The (1 1 1) surface of K₂VBr₆ (Fm-3m, No. 225) (17.6 Å film) was studied in BEEF-vdW (remark: doubtful: it includes the strain energy of another functional's geometry), where its surface energy σ equals 0.1 J m⁻². Cu substituting for Pd (CuPd) (next to 3 Ag, 6 Pd and 5 Sc) in Sc₃Pd₄Ag (R-3m, No. 166) (1 in 16) was studied in HSE, where its energy of substitution equals 1.4 eV. Ba₃Sr₃TiO₈ (C2/m, No. 12) was studied in SevenNet-l3i5+D3(BJ) (machine-learned potential), where its VRH shear modulus G equals 45.77 GPa, its E_VRH equals 115.8 GPa, its highest Γ-point phonon frequency of the simulation cell equals 533.8 cm⁻¹, its Poisson's ratio (Hill) equals 0.265, its longitudinal acoustic velocity (polycrystalline average) equals 5.334 km/s and its speed of sound (shear waves, polycrystal) equals 3.018 km/s. Within AM05, Ga₄Ge₂SeS (I-4, No. 82) is found to have a ΔE_mix vs. I-42d Ga₂GeS and I-42d Ga₂GeSe of 2.714 meV atom⁻¹. The (0001) surface of CaAu3Zn3 (P63/m) (4.2 Å film) was studied in HSE (remark: doubtful: it includes the strain energy of another functional's geometry), where its surface energy σ equals 0.8 J m⁻². The (0 1 0) surface of LaAs₂ (P2₁/c, No. 14) (10.2 Å film) was studied in GGA-PBEsol, where its WF equals 3.4 eV. Within r²SCAN, S substituting for P (next to 3 B) in InBP2 (R3m) (6.25% S) is found to have a lattice parameter a of 3.726 Å, a cell length c of 37.44 Å and a relative change in mean atomic volume of 1.908 %. The (10-10) surface of hexagonal BaBr₂ (14.6 Å film) was studied in GGA-PBEsol, where its E_vac − E_VBM equals 6.5 eV. AgAlSe2 (R-3m) was studied in WC (remark: doubtful: it includes the strain energy of another functional's geometry), where its formation energy from the elements equals -0.5 eV/atom. Within r²SCAN, SrLiAgAlSe₄ (C2, No. 5) is found to have a N(E) within ~0.4 eV of E_F of 0.323 states/eV per atom. Within GGA-PBEsol, the (100) surface of Ti2Ag3 (P4/nmm) (5.0 Å film) is found to have a surface energy σ of 1.8 J m⁻². Mn₆Co₅Ni (Immm, No. 71) was studied in SevenNet-0 (machine-learned potential) (remark: without LO-TO splitting), where its maximum zone-center phonon frequency (no LO-TO splitting) equals 233 cm⁻¹. Ag substituting for Si (AgSi) in hexagonal Ti₅Si₃ (1 in 12) was studied in TM, where its N(E) within ~0.4 eV of E_F equals 0.759 states/eV per atom. Within MACE-MPA-0 (machine-learned potential), Ni₃PdCu₂Sn₂ (Pn-3m, No. 224) is found to have a V/N of 14 Å³ per atom. Within r²SCAN+SOC, Ga substituting for Zn (GaZn) in AgCuZnSnTe₄ (I-4, No. 82) (1 in 5) (remark: doubtful: it includes the strain energy of another functional's geometry) is found to have an energy of substitution of 0.4 eV. The (1 0 1) surface of Ti₄NbGe₃ (I4/mcm, No. 140) (9.0 Å film) was studied in PET-OMAD-S (machine-learned potential), where its surface energy σ equals 1.9 J m⁻². Cl substituting for C (ClC) (site 1 of 2) in Ti₅C₄O (R-3m, No. 166) (1 in 16) was studied in MACE-MPA-0 (machine-learned potential), where its energy of substitution equals 1.6 eV. Within GGA-PBEsol, ZrMoHfTaC₂N₂ (C2/m, No. 12) is found to have a formation energy from the elements of -1.0 eV/atom. Within HISS+SOC, the (0 1 0) surface of YSc₅S₆ (C2/m, No. 12) (11.0 Å film) is found to have a WF of 2.9 eV. Within r²SCAN, O substituting for N (4-fold site) in NaN3 (R-3m) (1 in 39) (remark: doubtful: the cell's symmetry or starting geometry may have kept it from a lower structure) is found to have an average distance from the dopant site to its nearest neighbor of 1.254 Å. Within r²SCAN+rVV10, Ag₂HgSiS₄ (Pmn2₁, No. 31) is found to have a strong-absorption onset (α = 10 μm⁻¹) of 2.456 eV, a reflectance R at λ = 589 nm of 24.14 %, a refractive index n (λ = 589 nm) of 2.911, an Im(ñ) at 589 nm of 0.232, a refractive index n (λ = 193 nm) of 2.156 and an Im(ñ) at 193 nm of 1.548. GaAl₃N₂Sb₂ (Cmm2, No. 35) was studied in GGA-PBEsol, where its V/N equals 19 Å³ per atom. The (1 1 0) surface of elpasolite K₂NaCrF₆ (5.8 Å film) was studied in r²SCAN, where its surface energy σ equals 0.5 J m⁻². The (1 0 0) surface of K₂PdS₂ (Immm, No. 71) (10.8 Å film) was studied in GGA-PBEsol, where its calculated lowest direct bandgap equals 0.577 eV. Within mBEEF, the (11-20) surface of FrLuSe₂ (R-3m, No. 166) (6.2 Å film) is found to have an E_vac − E_VBM of 4.1 eV. Within TM, a neutral Co-site vacancy (VCo) in TiCo₄Pt (F-43m, No. 216) (24-atom cell) (remark: doubtful) is found to have a N(E) within ~0.4 eV of E_F of 1.126 states/eV per atom, a spin polarisation in the vicinity of the Fermi level of -57.86 %, a net spin magnetisation per cell of 21.86 μB and a highest spin magnetic moment among all atomic sites of 1.633 μB. Mg₈N₄HF₃ (R-3m, No. 166) was studied in HSE, where its calculated bandgap energy equals 3.3 eV. The (1 1 0) surface of post-perovskite MgGeO₃ (8.1 Å film) was studied in r²SCAN, where its E_vac − E_CBM equals 3.8 eV. The (10-11) surface of Rh2NiAl4 (R-3m) (14.1 Å film) was studied in HSEsol, where its WF equals 4.2 eV. CaMg₂PAs (P3m1, No. 156) was studied in r²SCAN, where its V/N equals 22 Å³ per atom. Within HSE, Si substituting for Ge (SiGe) in La₁₀Ge₃As₃ (P-62m, No. 189) (1 in 6) (remark: doubtful: it includes the strain energy of another functional's geometry) is found to have an energy of substitution of 0.4 eV. Within rev-vdW-DF2, the (1 1 0) surface of ordered Hf₀.₅Zr₀.₅Ag (P4mm, No. 99) (12.1 Å film) (remark: doubtful: it includes the strain energy of another functional's geometry) is found to have a surface energy σ of 1.7 J m⁻².